[DFT (PBEsol)] Fe2PtPd in P4/mmm, (110) surface, 9.5 Å film: magnetic moment = 1.68 μB per atom